We ran r²SCAN on GaAlS3 (Cm, No. 8) and found that its calculated VBM–CBM gap is 1.74 eV. We ran GGA-PBE on Si2GeO6 (C2) and found that its average distance d_avg from Ge to the 4 nearest atoms is 1.753 angstrom and its average distance d_avg from Si to the 4 nearest atoms is 1.633 angstrom. When ordered Ta1.5Nb0.5O5 (Pm, No. 6) is calculated with GGA-PBE, the theoretical density is 5.261 g/cm3, the average nearest-neighbor distance ⟨dNN⟩ is 1.865 angstrom, the cell length a is 5.773 angstrom, the unit-cell edge length b is 3.607 angstrom, the cell parameter along the c axis is 12.06 angstrom and the β (conventional cell) is 90.03 deg. When K2PbPCl(100) surface (Cmmm, No. 65) (6.5 Å thin film) is calculated with GGA-PBEsol (remark: doubtful: it includes the strain energy of another functional's geometry), the γ_surf is 0.05 J/m².